* monoclinic Sr2Ga2Ge [C2/m], neutral interstitial krypton (Kr_i), 30-atom supercell: r2SCAN density of states within about 0.4 eV of the Fermi level 0.353 states/eV per atom
* orthorhombic HfNb2P [Cmcm]: vdW-DF2 density of states within about 0.4 eV of the Fermi level 0.543 states/eV per atom
* tetragonal TiTaC2 [P4/mmm]: AM05 (remark: doubtful) density of states within about 0.4 eV of the Fermi level 0.273 states/eV per atom
* AlB2-type MgB2 [P6/mmm]: OFR2 density of states within about 0.4 eV of the Fermi level 0.230 states/eV per atom
* hexagonal Mg3Zr [P63/mmc], neutral zirconium-site vacancy (V_Zr), 24-atom supercell: AM05 density of states within about 0.4 eV of the Fermi level 0.744 states/eV per atom
* trigonal Sn4Te5 [P-3m1], sulfur substituting for tellurium (S_Te) (site 1 of 3), 5% S doping: v2-sregTM density of states within about 0.4 eV of the Fermi level 0.466 states/eV per atom
* orthorhombic UScS3 [Cmcm], arsenic substituting for sulfur (As_S) (site 1 of 2), 5.56% As doping: r2SCAN density of states within about 0.4 eV of the Fermi level 0.530 states/eV per atom, spin polarisation near the Fermi level 79.82 %, net spin moment of the cell 15.96 μB, largest spin moment on one atom 2.284 μB
* L10 TiAl, ruthenium substituting for titanium (Ru_Ti), 12.5% Ru doping: r2SCAN-L density of states within about 0.4 eV of the Fermi level 0.840 states/eV per atom
* monoclinic Fe3CoPd4 [C2/m]: PBEsol density of states within about 0.4 eV of the Fermi level 0.826 states/eV per atom, spin polarisation near the Fermi level -60.60 %, largest spin moment on one atom 2.994 μB
* HfTiTe4 [P-3m1]: rev-vdW-DF2 density of states within about 0.4 eV of the Fermi level 0.450 states/eV per atom
* MnCo2Al [Fm-3m], Zn substituting for Mn, 1 in 8: PBEsol density of states within about 0.4 eV of the Fermi level 0.783 states/eV per atom, spin polarisation near the Fermi level 55.03 %, net spin moment of the cell 27.31 μB, largest spin moment on one atom 2.654 μB
* triclinic Zr2Pd3Te10 [P-1], neutral tellurium-site vacancy (V_Te) (site 3 of 5), 30-atom supercell: r2SCAN+D3(BJ) density of states within about 0.4 eV of the Fermi level 0.390 states/eV per atom
* cubic Sc6Sn2N [Fm-3m], neutral scandium self-interstitial (Sc_i), 36-atom supercell: r2SCAN density of states within about 0.4 eV of the Fermi level 0.961 states/eV per atom
* monoclinic Ge7C [Pm], phosphorus substituting for germanium (P_Ge) (site 3 of 7), sublattice concentration 1/28: LDA density of states within about 0.4 eV of the Fermi level 0.150 states/eV per atom
* tetragonal Y2AgAl8 [P4/mmm], neutral yttrium-site vacancy (V_Y), 33-atom supercell: PBEsol density of states within about 0.4 eV of the Fermi level 0.332 states/eV per atom
* ScIn5Sb2Te4 [P1]: PBEsol density of states within about 0.4 eV of the Fermi level 0.412 states/eV per atom, energy of mixing from Sc3SbTe2 and In3SbTe2 in the C2/c structure 30.84 meV/atom